Calculations on CsCrAsPTe7 (P1, no. 1) with HSEsol yield a calculated band gap Eg of 0.76 eV.